DFT results

Hg substituting for Ga in Mg2Cu3Ga (space group P63/mmc) (1 in 6) was studied in MACE-MPA-0 (machine-learned potential), where its substitution energy equals 0.83 eV.
Within LDA, Sn(P) (site 5 of 5) in monoclinic Ga₅InP₅As (space group #8) (1 out of 15) is found to have a calculated HOMO-LUMO energy gap ΔE_HL of 0.000 eV.
LaPu2B6C3 (space group R-3m) was studied in GGA-PBEsol (remark: not the ground state), where its magnetic moment equals 0.77 μB per atom.
Within GGA-PBEsol, LaNi2GeSb (space group P4/nmm) is found to have a cell parameter a of 4.279 Å, a cell length c of 9.860 Å, a crystallographic density D_x of 8.289 g/cm^3, an average distance from each atom to its closest neighbor of 2.602 Å and an avg. distance from La to its 17 NNs of 3.282 Å.
Within r²SCAN, monoclinic AlScGaIn₃P₆ (space group #5) is found to have a CBM effective mass of 0.41 m₀.
Within HISS, hexagonal PdCeP (space group #194) is found to have an average DOS within approximately ±0.2 eV of the Fermi level of 0.154 states/eV per atom, a spin polarization around the Fermi energy of 45.53 % and a largest on-site spin moment of 0.997 Bohr magnetons.
Within BLYP, a neutral F interstitial in SnGe2 (space group Pmm2) (24-atom cell, Sn-rich) (remark: doubtful: it includes the strain energy of another functional's geometry) is found to have a defect formation energy of -2.19 eV.
S(N) in trigonal Zr₃Hf₃C₄N₂ (space group #164) (1 out of 6) was studied in r²SCAN, where its cell parameter a equals 3.307 Å, its cell length c equals 16.23 Å, its mean dopant–neighbour distance over the 6 closest atoms equals 2.527 Å and its change in average atomic volume equals 2.575 %.